{"compound": "CuSi2P3", "space_group": "Imm2", "method": "HSE", "calculated least direct gap [eV]": 0.27}
{"compound": "BeCl2", "space_group": "Ia-3d", "method": "r²SCAN", "magnetic moment [μB per atom]": 0.0}
{"compound": "CsHgSb", "space_group": "P-6m2, No. 187", "method": "r2SCAN+rVV10", "volume [Å³ per atom]": 39}
{"compound": "Mn2WN4", "space_group": "Fd-3m, No. 227", "method": "r²SCAN", "largest atomic moment [μB]": 3.34, "magnetisation [T]": 1.22, "size of the spin polarisation at Fermi level [%]": 80, "lead of parallel spins over the best other order [meV per magnetic atom]": 28.1}